First-principles data

We ran HSE06 on the MnNiSe2(10-10) surface [P-3m1] (d_slab = 9.4 Å) (remark: doubtful) and found that its net magnetic moment μ is 0.75 μB/atom.
When a (101) slab of V2Fe3Al (parent-cubic {310} orientation, thickness of about 11 Å, with replacement of the outermost iron by copper) is calculated with r2SCAN (remark: doubtful: the cell isn't fully relaxed), the net magnetic moment μ is 0.05 μB/atom.
When CrRu [Pm-3m] is calculated with LDA, the net magnetic moment μ is 0.77 μB/atom.
We ran PBEsol on the Fe3As(10-10) surface [P63/mmc] (d_slab = 13.0 Å) and found that its net magnetic moment μ is 1.62 μB/atom.
When the WV2O6(001) surface [P42/mnm] (d_slab = 8.6 Å) is calculated with r2SCAN, the net magnetic moment μ is 0.44 μB/atom.
When a (10-10) slab of RuZn2Si (about 10 Å thick, orientation given in the ordered crystal's axes, with iron in place of the outermost ruthenium) is calculated with HSE06, the net magnetic moment μ is 0.22 μB/atom.
We ran r2SCAN on Fe13Sn2Ge [P4/mmm] and found that its net magnetic moment μ is 2.11 μB/atom.
We ran PBEsol on the Fe3N2(100) surface [Pnma] (d_slab = 5.7 Å) (remark: doubtful) and found that its net magnetic moment μ is 0.53 μB/atom.
When the (010) surface of PbFe2HfO6 [Pmn21] (11.1 Å film) is calculated with HSE06 (remark: not the ground state), the net magnetic moment μ is 1.00 μB/atom.
When Ni8P [I4/mmm] is calculated with WC, the net magnetic moment μ is 0.27 μB/atom.
When the CoPt2Pd(11-20) surface [R-3m] (d_slab = 6.8 Å) is calculated with WC, the net magnetic moment μ is 0.73 μB/atom.
We ran r2SCAN+rVV10 on Pt2Fe3Si2 [C2/m] and found that its net magnetic moment μ is 1.13 μB/atom.
When the (110) surface of FeAsTe [P21/c] (8.2 Å film) is calculated with WC, the net magnetic moment μ is 0.59 μB/atom.
When the Sc2MnGe2(100) surface [P4/mbm] (d_slab = 9.8 Å) is calculated with PBEsol (remark: not the ground state), the net magnetic moment μ is 0.63 μB/atom.
When Cr2CoB2 [P4/mbm] is calculated with HISS, the net magnetic moment μ is 1.10 μB/atom.
When the Na2SrCoO4(100) surface [I-4] (d_slab = 8.5 Å) is calculated with HISS, the net magnetic moment μ is 0.38 μB/atom.
We ran GAM on Co3Ni2 [R-3m] and found that its net magnetic moment μ is 1.32 μB/atom. Experiment gives Co0.6Ni0.4 (alloy, Fm-3m) a saturation moment per atom of 1.33 μB.
When the BaAg2VS4(010) surface [I222] (d_slab = 3.5 Å) is calculated with HSE06, the net magnetic moment μ is 0.12 μB/atom.
When the ScCo(110) surface [Pm-3m] (d_slab = 13.0 Å) is calculated with r2SCAN+rVV10, the net magnetic moment μ is 0.20 μB/atom.
We ran rVV10 on TaNbWVS8 [Pmm2] (remark: doubtful) and found that its net magnetic moment μ is 0.15 μB/atom.
When the Co6BSn2(111) surface [Fm-3m] (d_slab = 17.2 Å) is calculated with PBEsol, the net magnetic moment μ is 0.37 μB/atom.
When a (100) slab of LaVO3 (~8 Å thick) is calculated with PBEsol (remark: not the ground state), the net magnetic moment μ is 0.40 μB/atom.
We ran r2SCAN on the (110) surface of CoPt3Cu2 [Pmm2] (6.5 Å film) and found that its net magnetic moment μ is 0.53 μB/atom.
We ran r2SCAN on the PdCo2NiGe2(11-20) surface [P3m1] (d_slab = 8.0 Å) and found that its net magnetic moment μ is 0.49 μB/atom.
We ran r2SCAN on the Zr3Fe2Au(101) surface [P4/mmm] (d_slab = 5.9 Å) (remark: doubtful) and found that its net magnetic moment μ is 0.26 μB/atom.
When L12 CrNi3 is calculated with r2SCAN, the net magnetic moment μ is 0.55 μB/atom.
When the PtNi6Zn2(100) surface [C2/m] (d_slab = 7.6 Å) is calculated with PBEsol, the net magnetic moment μ is 0.31 μB/atom.
When a (100) slab of MoFePtNi (thickness ≈ 7 Å, Ru substituted for the outermost Fe) is calculated with optB86b-vdW (remark: doubtful), the net magnetic moment μ is 0.22 μB/atom.
When the VNiGa2(110) surface [P4/mmm] (d_slab = 5.7 Å) is calculated with r2SCAN (remark: doubtful), the net magnetic moment μ is 0.24 μB/atom.
When VSn4Se10 [C2/m] is calculated with WC, the net magnetic moment μ is 0.07 μB/atom.
When MnSO4 [Cmcm] is calculated with mBJ, the net magnetic moment μ is 0.83 μB/atom.
When the BaMnAs2O8(100) surface [C2/m] (d_slab = 4.0 Å) is calculated with r2SCAN+rVV10 (remark: not the ground state), the net magnetic moment μ is 0.08 μB/atom.